Computed values

| crystal | space group | case | functional | result |
|---|---|---|---|---|
| FrAgSnF6 | No. 149 | - | HISS | bulk modulus 20 GPa |
| Mg2ScWO6 | No. 146 | substitutional Ca impurity at the Mg site (site 2 of 2), 1 in 8 | PET-OMAD-S (machine-learned potential) | substitution energy -0.61 eV |